Compound & Space group & Theory & Result \\
\hline
dichromium carbide & #162 & DFT-r2SCAN & chromium 3d density of states at the Fermi energy per eV per chromium atom 0.36; carbon 2p density of states at the Fermi energy per eV per carbon atom 0.054 \\
K$_2$U(PO$_4$)$_2$ & #147 & r²SCAN+U & volume per atom 17.0 Å^3/atom \\
Ca5AuGa2 & I4/mcm & DFT-r2SCAN & calcium 3d density of states at the Fermi energy per eV per calcium atom 0.49; gold 5d density of states at the Fermi energy per eV per gold atom 0.029; gallium 4s density of states at the Fermi energy per eV per gallium atom 0.016; gallium 4p density of states at the Fermi energy per eV per gallium atom 0.85 \\
Ca-La-Ni compound Ca$_3$LaNi$_2$ & #12 & r²SCAN+rVV10 & volume per atom 28.6 Å^3/atom \\
thallium zirconium bromide Tl$_3$ZrBr$_6$ & #14 & r²SCAN+rVV10 & enthalpy of formation -1.17 eV per atom \\
Ta-Ni-Al compound Ta$_2$NiAl$_3$ & #166 & DFT-r2SCAN & tantalum 5d density of states at the Fermi energy per eV per tantalum atom 0.80; nickel 3d density of states at the Fermi energy per eV per nickel atom 0.57; aluminum 3p density of states at the Fermi energy per eV per aluminum atom 0.15 \\
iodide sodalite (Na$_4$Al$_3$Si$_3$O$_{12}$I) & - & DFT-r2SCAN & average electron effective mass 0.46 m0 \\
Cu3Au2Al2 & C2/m & DFT-r2SCAN & closest Cu–Al contact distance 2.56 Å; minimum Cu–Cu interatomic distance 2.56 Å; closest Au–Al contact distance 2.62 Å \\